First-principles data

bare (-111) surface of monoclinic HfO₂, C atom (in C11H10Co2O5; bonded to O and Co; one of 4 alike) of the adsorbed product of the step CCTBA → CO* + C11H10Co2O5* (CCTBA dissociates at its Co-C bond), adsorbed at an areal density of 0.76/nm²; r²SCAN on r²SCAN+rVV10 geometries (remark: the product may have lower forms; less sure, as electrons probably drifted into a level that the hole pulls down); q_Bader(C) with the core hole (hole charge included): 0.45 e; screening electrons gained by the adsorbate with the core hole (Bader count, which overstates charge transfer): 0.18